Computed values

r²SCAN predicts that the P-H pair (P_Si–Hᵢ) in α-quartz SiO₂ (P3₂21) (charge 0) has a Bader charge of O (one atom 1.7 Å from the defect's centre) of -1.58 e, a Bader charge of O (mean over 2 atoms 1.8 Å from the defect's centre) of -1.56 e, a Bader charge of O (one atom 2.4 Å from the defect's centre) of -1.57 e, a Bader charge of Si (mean over 2 atoms 2.7 Å from the defect's centre) of 3.23 e, a Bader charge of O (one atom 2.7 Å from the defect's centre) of -1.61 e and a Bader charge of O (one atom 2.8 Å from the defect's centre) of -1.61 e.